cleavage of adsorbed BN(C(CH3)(NCH3))(CH3) into surface-bound N,N'-dimethylacetamidinate and B* on the (0001) face of ruthenium, Me-amd: N,N'-dimethylacetamidinate; harmonic transition-state theory on RPBE//rev-vdW-DF2; log10 of the rate constant of the forward reaction in s⁻¹ at 200 °C: -1.8; log10 of the rate constant of the forward reaction in s⁻¹ at 300 °C: 0.7; log10 of the rate constant of the forward reaction in s⁻¹ at 400 °C: 2.5; log10 of the reverse rate coefficient in s⁻¹ per surface site at 300 °C, for unit coverages of the reacting species: 8.9
cyclo[CCHCHCHCHCH]* + O* → cyclo[CCCHCHCHCH]* + OH* on Mo(321); harmonic transition-state theory on r2SCAN+rVV10//rev-vdW-DF2 (remark: the same calculation in rev-vdW-DF2 missed its lab check on barriers); log10 of the forward rate coefficient in s⁻¹ per surface site at 200 °C, for unit coverages of the reactants: 1.2; log10 of the forward rate coefficient in s⁻¹ per surface site at 300 °C, for unit coverages of the reactants: 3.3; log10 of the forward rate coefficient in s⁻¹ per surface site at 400 °C, for unit coverages of the reactants: 4.8; log10 of the reverse rate coefficient in s⁻¹ per surface site at 300 °C, for unit coverages of the reacting species: 4.3